Calculated properties

| Compound | System | Method | Remark | QCC C_Q for In-115 [MHz] |
|---|---|---|---|---|
| a-InGaZnO4 at a low density of 4.75 g/cm³ | In atom (bonded to 5 O at 2.03 to 2.20 Å), defect-free, quenched sample 7 | LAK on r2SCAN geometries | such values missed their lab check, which had only other elements; a learned potential made the glass | 159 |